Task: estimate the HSE06 result for tetragonal Cs2KSnOF5 (#107) (-2.4% uniaxial strain along [110], other dimensions held).
Answer: mean distance to the nearest neighbour 2.289 Å, shortest distance from Sn to its first shell of neighbours 1.896 Å and longest distance from Sn to its first shell of neighbours 2.049 Å

Q: What does HSE06 give for rhombohedral CsICl6 (#148) (-4.5% biaxial strain in the (0001) plane, other dimensions held)?
A: The mean distance to the nearest neighbour is 2.618 Å, the shortest distance from Cl to its first shell of neighbours is 2.465 Å and the longest distance from Cl to its first shell of neighbours is 2.465 Å.

Task: estimate the r²SCAN result for Fe4Ir2GaSn (P-4m2) (on the lattice of Fe4Ir2GaGe).
Answer: mean distance to the nearest neighbour 2.541 Å and mean distance from the Sn site to its 8 nearest neighbours 2.600 Å

Q: What does r²SCAN give for tetragonal Nb4P5 (#87) (+1% biaxial strain in the (001) plane, other dimensions held)?
A: The mean distance to the nearest neighbour is 2.501 Å, the shortest distance from Nb to its first shell of neighbours is 2.499 Å and the longest distance from Nb to its first shell of neighbours is 2.650 Å.